{"compound": "Bi2NiO6", "space_group": "P4_2/mnm, tetragonal", "method": "r2SCAN+U", "ΔE_f [eV per atom]": -1.06}